Computed values

Formula, System, Theory, Remark, Standard deviation over atoms of the initial-state Mo 3d shift [eV]
h-BN on monolayer MoS2, mean line of the regular Mo atoms inside the monolayer MoS2 in a stack, PBEsol on HSE06+D3(BJ) geometries, one small model of the interface, 0.01